non-crystalline Si3N4 with NH2 and NH, rearranged, then with added HF at an areal density of 0.9 nm⁻², recoil ejection of SiF from the surface, kick along the outward normal to the group SiF as a whole, which has 3 Si-N bonds to the surface and whose Si lies 2.60 Å below the highest atom, 1.16 nm² cell at 0 K by r2SCAN molecular dynamics (remark: not checked against measurements; a learned potential made the glass) → outward kinetic energy left to the fragment of 1 Si, 1 F, 2 N and 2 H once it has escaped (estimated after a recoil of 17.08 eV) 0.40 eV, outward kinetic energy left to the fragment of 1 Si, 1 F, 2 N and 2 H once it has escaped (estimated after a recoil of 18.02 eV) 1.43 eV